Compound & Symmetry & Method & Peak figure of merit with holes at 600 K for the lattice scaled from 300 K \\
\hline
Cu$_2$InAlTeS$_3$ & P1, No. 1 & derived from AMSET without the carriers' screening of phonons (r²SCAN's bands fitted to HSE06's, with spin-orbit coupling), and from the phonons' Boltzmann equation (r²SCAN) & 0.334 \\
15R-zinc sulphide & R3m, No. 160 & derived from AMSET without the carriers' screening of phonons (r²SCAN's bands fitted to HSE06's, with spin-orbit coupling), and from the phonons' Boltzmann equation (r²SCAN+rVV10) & 0.041 \\
CdInPSe & R3m, No. 160 & derived from AMSET without the carriers' screening of phonons (r²SCAN's bands fitted to HSE06's, with spin-orbit coupling), and from the phonons' Boltzmann equation (r²SCAN) & 0.197 \\
CuBe$_2$GaSe$_4$ & I$\bar{4}$2m, No. 121 & derived from AMSET without the carriers' screening of phonons (r²SCAN's bands fitted to HSE06's, with spin-orbit coupling), and from the phonons' Boltzmann equation (r²SCAN) & 0.103 \\
Cd$_2$Zn$_2$TeSe$_3$ & C2, No. 5 & derived from AMSET without the carriers' screening of phonons (r²SCAN's bands fitted to HSE06's, with spin-orbit coupling), and from the phonons' Boltzmann equation (r²SCAN+rVV10) & 0.234 \\
LiSi$_2$N$_3$ & Cmc2$_1$, No. 36 & derived from AMSET without the carriers' screening of phonons (r²SCAN's bands fitted to HSE06's, with spin-orbit coupling), and from the phonons' Boltzmann equation (r²SCAN) & 0.016 \\
Ga2GeSe & I-42d & derived from AMSET without the carriers' screening of phonons (r²SCAN's bands fitted to HSE06's, with spin-orbit coupling), and from the phonons' Boltzmann equation (r²SCAN) & 0.405 \\
CaCuAs & P6$_3$/mmc, No. 194 & derived from AMSET without the carriers' screening of phonons (r²SCAN's bands fitted to HSE06's, with spin-orbit coupling), and from the phonons' Boltzmann equation (r²SCAN) & 0.264 \\
beta-NaFeO2-type lithium thioindate & - & derived from AMSET without the carriers' screening of phonons (r²SCAN's bands fitted to HSE06's, with spin-orbit coupling), and from the phonons' Boltzmann equation (r²SCAN) & 0.108 \\
Nb$_2$SiTe$_4$ & P$\bar{1}$, No. 2 & derived from AMSET without the carriers' screening of phonons (r²SCAN's bands fitted to HSE06's, with spin-orbit coupling), and from the phonons' Boltzmann equation (r²SCAN+rVV10) & 0.286 \\
tetragonal silver thiogallate & - & derived from AMSET without the carriers' screening of phonons (r²SCAN's bands fitted to HSE06's, with spin-orbit coupling), and from the phonons' Boltzmann equation (r²SCAN+rVV10) & 0.762 \\
zincblende magnesium telluride & - & derived from AMSET without the carriers' screening of phonons (r²SCAN's bands fitted to HSE06's, with spin-orbit coupling), and from the phonons' Boltzmann equation (r²SCAN) & 0.061 \\
AgCuZnSiTe$_4$ & I$\bar{4}$, No. 82 & derived from AMSET without the carriers' screening of phonons (r²SCAN's bands fitted to HSE06's, with spin-orbit coupling), and from the phonons' Boltzmann equation (r²SCAN+rVV10) & 0.6 \\
Ag$_2$In$_2$Te$_3$S & C2, No. 5 & derived from AMSET without the carriers' screening of phonons (r²SCAN's bands fitted to HSE06's, with spin-orbit coupling), and from the phonons' Boltzmann equation (r²SCAN+rVV10) & 0.973 \\
Cu$_2$InGaSeS$_3$ & P1, No. 1 & derived from AMSET without the carriers' screening of phonons (r²SCAN's bands fitted to HSE06's, with spin-orbit coupling), and from the phonons' Boltzmann equation (r²SCAN) & 0.422 \\
MgCdZn$_2$Te$_4$ & I$\bar{4}$2m, No. 121 & derived from AMSET without the carriers' screening of phonons (r²SCAN's bands fitted to HSE06's, with spin-orbit coupling), and from the phonons' Boltzmann equation (r²SCAN) & 0.207 \\
LiZn2GaS4 & I-42m & derived from AMSET without the carriers' screening of phonons (r²SCAN's bands fitted to HSE06's, with spin-orbit coupling), and from the phonons' Boltzmann equation (r²SCAN) & 0.105 \\
rock-salt strontium selenide & Fm$\bar{3}$m, No. 225 & derived from AMSET without the carriers' screening of phonons (r²SCAN's bands fitted to HSE06's, with spin-orbit coupling), and from the phonons' Boltzmann equation (r²SCAN+rVV10) & 0.0317 \\
Sr3Al2As4 & C2/c & derived from AMSET without the carriers' screening of phonons (r²SCAN's bands fitted to HSE06's, with spin-orbit coupling), and from the phonons' Boltzmann equation (r²SCAN+rVV10) & 0.195 \\
ZnInPSe & R3m, No. 160 & derived from AMSET without the carriers' screening of phonons (r²SCAN's bands fitted to HSE06's, with spin-orbit coupling), and from the phonons' Boltzmann equation (r²SCAN) & 0.127 \\
half-Heusler lithium zinc arsenide & - & derived from AMSET without the carriers' screening of phonons (r²SCAN's bands fitted to HSE06's, with spin-orbit coupling), and from the phonons' Boltzmann equation (r²SCAN+rVV10) & 0.265 \\
AgZn$_2$GaS$_4$ & I$\bar{4}$2m, No. 121 & derived from AMSET without the carriers' screening of phonons (r²SCAN's bands fitted to HSE06's, with spin-orbit coupling), and from the phonons' Boltzmann equation (r²SCAN) & 0.285 \\
ternary skutterudite Ge$_3$Ir$_2$Se$_3$ & R$\bar{3}$, No. 148 & derived from AMSET without the carriers' screening of phonons (r²SCAN's bands fitted to HSE06's, with spin-orbit coupling), and from the phonons' Boltzmann equation (r²SCAN) & 0.104 \\
K$_2$PdSe$_2$ & Immm, No. 71 & derived from AMSET without the carriers' screening of phonons (r²SCAN's bands fitted to HSE06's, with spin-orbit coupling), and from the phonons' Boltzmann equation (r²SCAN+rVV10) & 0.317 \\